First-principles data

We ran r²SCAN+rVV10 on a short-circuited Mo(110)/HfO2(001)/Mo(110) capacitor with a polar Pca2_1 film (8 cation planes thick, bcc Mo strained to fit the film, abrupt single-domain model, polarization counted from cubic fluorite, with 1/2 O removed for each outermost cation at its top interface, polarized toward the top interface, planes counted from the interface that the polarization points away from) (remark: not checked against measurements) and found that its N(EF) in cation plane 1 is 0.11 per eV per cation, its N(EF) in cation plane 2 is 0.0070 per eV per cation, its N(EF) in cation plane 3 is 0.00040 per eV per cation, its N(EF) in cation plane 4 is 3.8e-05 per eV per cation, its N(EF) in cation plane 5 is 0.00014 per eV per cation and its N(EF) in cation plane 6 is 0.0022 per eV per cation.

We ran r²SCAN+rVV10 on a shorted capacitor of wurtzite Al0.67Sc0.33N (0001) between W(110) electrodes (8 cation planes thick, ordered alloy with zigzag chains of the rarer cation, bcc W strained to fit the film, abrupt single-domain model, with 2/3 N added for each outermost cation at its top interface, polarized away from the top interface, planes counted from the interface that the polarization points away from) (remark: not checked against measurements; an electrode reconstructed) and found that its N(EF) in cation plane 1 is 0.014 per eV per cation, its N(EF) in cation plane 2 is 0.0015 per eV per cation, its N(EF) in cation plane 3 is 0.00016 per eV per cation, its N(EF) in cation plane 4 is 7.4e-05 per eV per cation, its N(EF) in cation plane 5 is 0.00029 per eV per cation and its N(EF) in cation plane 6 is 0.0013 per eV per cation.